GeSiC3 in Cm, v_Ge[0] (site 1 of 2), 50-atom cell
functional: DFT (r2SCAN)
N(E) within ~0.4 eV of EF: 0.112 states/eV per atom

Sc-Ni-Al compound ScNi2Al2 in P4/nmm, Lu_Sc, 1 in 8
functional: MS-B86bl
N(E) within ~0.4 eV of EF: 0.633 states/eV per atom

W2Nb2S3Se5 in Pm, I_Se (site 1 of 5), 1 in 10
functional: DFT (r2SCAN)
N(E) within ~0.4 eV of EF: 0.354 states/eV per atom

Sc2S (scandium sulfide) in P6_3mc, v_Sc[0] (site 2 of 2), 24-atom cell
functional: DFT (PBEsol)
N(E) within ~0.4 eV of EF: 0.917 states/eV per atom

Mg-Pd-Zn compound Mg2PdZn5 in I4/mmm, Mn_Mg, 1 in 8
functional: DFT (r2SCAN)
N(E) within ~0.4 eV of EF: 0.309 states/eV per atom
DOS spin polarization near EF: -10.96 %
maximum atom-resolved spin moment: 3.859 μB

Pd4Fe7PtCo4Ni4 in I4mm
functional: DFT (r2SCAN)
N(E) within ~0.4 eV of EF: 0.634 states/eV per atom
DOS spin polarization near EF: -51.66 %
maximum atom-resolved spin moment: 3.486 μB

Mg3La4Ag in P4/mmm, neutral La vacancy (8-fold site), 32-atom cell
functional: DFT (PBEsol)
N(E) within ~0.4 eV of EF: 1.092 states/eV per atom

La-Pd-Zn-In compound La2Pd4Zn3In in P-4m2
functional: r2SCAN+SOC
N(E) within ~0.4 eV of EF: 0.580 states/eV per atom

CuMnFe4O8 (copper manganese iron oxide) in F-43m, Cu_Fe[0], 28-atom cell
functional: DFT (r2SCAN)
remark: doubtful
N(E) within ~0.4 eV of EF: 0.421 states/eV per atom
DOS spin polarization near EF: 77.57 %
total spin moment per cell: 41 μB
maximum atom-resolved spin moment: 4.025 μB

Pd6ZnBi in P4/mmm
functional: DFT (r2SCAN)
N(E) within ~0.4 eV of EF: 0.647 states/eV per atom

Y-Pt-Cu-Ga compound Y2Pt3CuGa4 in P-4m2, Pt_Ga[0] (site 3 of 3), 30-atom cell
functional: BEEF-vdW
N(E) within ~0.4 eV of EF: 0.530 states/eV per atom

Ta-Mn-Pt compound TaMnPt2 in I4/mmm, Hf_Ta, 1 in 9
functional: DFT (PBEsol)
N(E) within ~0.4 eV of EF: 0.622 states/eV per atom
DOS spin polarization near EF: -20.93 %
total spin moment per cell: 24.86 μB
maximum atom-resolved spin moment: 2.978 μB

BaCu3S3 (barium copper sulfide) in R-3
functional: HSE12
N(E) within ~0.4 eV of EF: 0.409 states/eV per atom

Mg2ScPd3 in P4/mmm
functional: r2SCAN+D3(BJ)
N(E) within ~0.4 eV of EF: 0.401 states/eV per atom

CaRh2Si2 (calcium rhodium silicide) in I4/mmm, Ga_Si, 1 in 10
functional: hybrid DFT (HSE06)
N(E) within ~0.4 eV of EF: 0.251 states/eV per atom

CaRh6As4 (calcium rhodium arsenide) in P-6m2, Ge_As (9-fold site), 1 in 12
functional: DFT (PBEsol)
N(E) within ~0.4 eV of EF: 0.462 states/eV per atom

Mo-Al compound MoAl5 in C2/c, Mn_Mo, 1 in 6
functional: HSEsol
N(E) within ~0.4 eV of EF: 0.225 states/eV per atom
DOS spin polarization near EF: 9.76 %
total spin moment per cell: 2.138 μB
maximum atom-resolved spin moment: 3.456 μB

Cu3TiTe3Se in R3m
functional: DFT (r2SCAN)
N(E) within ~0.4 eV of EF: 0.631 states/eV per atom

Pt2Zr2Se7Te in P3m1, Ta_Zr (site 1 of 2), 1 in 6
functional: GFN1-xTB (tight binding)
remark: doubtful: it relaxed to a cell whose proportions differ from the given one's by over 8%
N(E) within ~0.4 eV of EF: 0.702 states/eV per atom

HfTiSe3Te in Pm
functional: r2SCAN+D3(BJ)
N(E) within ~0.4 eV of EF: 0.260 states/eV per atom

Al2NiO4 spinel, Co_Ni, 25% Co
functional: AM05
remark: doubtful: the cells may differ in a second way, such as a distortion that only some of them made, so their differences needn't come from the stated change
N(E) within ~0.4 eV of EF: 0.443 states/eV per atom

HfZrTa2Te8 in P-3m1
functional: optB88-vdW
N(E) within ~0.4 eV of EF: 0.463 states/eV per atom

Ba-In-Ga compound BaIn4Ga3 in P4/mmm, v_Ga[0] (8-fold site), 32-atom cell
functional: r2SCAN+D4+SOC
N(E) within ~0.4 eV of EF: 0.304 states/eV per atom

Sr3Pt7Au2 in C2/m, Cd substituting for Au, 1 in 6
functional: DFT (r2SCAN)
N(E) within ~0.4 eV of EF: 0.487 states/eV per atom

La-Lu-Co-Sn compound La2Lu2Co2Sn5 in Cm
functional: HSEsol
N(E) within ~0.4 eV of EF: 0.438 states/eV per atom
mixing energy relative to Lu4Co2Sn5 and La4Co2Sn5 in the C2/m structure: 23.65 meV atom⁻¹

Ba3RuFe2O9 (barium ruthenium iron oxide) in P-3m1, v_Fe[0], 30-atom cell
functional: DFT (PBEsol)
remark: doubtful
N(E) within ~0.4 eV of EF: 0.286 states/eV per atom
DOS spin polarization near EF: -50.63 %
total spin moment per cell: 6 μB
maximum atom-resolved spin moment: 3.294 μB

Ca-Mg-Ag-Al compound Ca2MgAg3Al4 in C222
functional: DFT (PBEsol)
N(E) within ~0.4 eV of EF: 0.500 states/eV per atom

Mo2Se3Te in Pm, v_Mo[0] (next to 2 Mo, 5 Se and 1 Te), 24-atom cell
functional: DFT (LDA)
N(E) within ~0.4 eV of EF: 0.281 states/eV per atom

GaSnTe (gallium tin telluride) in C2/m
functional: rVV10
N(E) within ~0.4 eV of EF: 0.182 states/eV per atom
Hill shear modulus: 12.64 GPa
VRH-averaged elastic modulus E: 32.89 GPa
Hill-averaged Poisson ratio: 0.301

Ta-Rh-Al compound Ta2RhAl3 in P6_3/mmc, Nb_Ta, 1 in 12
functional: hybrid DFT (HSE06)
N(E) within ~0.4 eV of EF: 0.460 states/eV per atom

La2TiIr3Si4 (lanthanum titanium iridium silicide) in P-4m2, v_Ir[0] (5-fold site), 30-atom cell
functional: DFT (r2SCAN)
N(E) within ~0.4 eV of EF: 0.581 states/eV per atom

LiPdH (lithium palladium hydride) in P4/mmm, O_i[0], 48-atom cell
functional: hybrid DFT (HSE06)
N(E) within ~0.4 eV of EF: 0.116 states/eV per atom